Simulation summary

In experiments on unstrained CdS (wurtzite, P63mc), the band gap is 2.42 eV (at Γ).
Task: estimate the PBE0 result for NaCl-type CdS (uniaxial strain ε = +1% along [111]).
Answer: calculated smallest direct gap 3.141 eV

Task: estimate the r²SCAN result for SrYZn4 in Immm.
Answer: density of states within about 0.2 eV of the Fermi level 0.665 states/eV per atom